Simulation summary

According to r2SCAN, chlorine replacing oxygen in tetragonal GeO2 (defect charge of +1) has an off-center displacement of Cl of 0.09 Å.
According to r2SCAN, Cl on As's site in zinc-blende GaAs (F-43m) (charge +2) has an off-center displacement of Cl of 0.00 Å.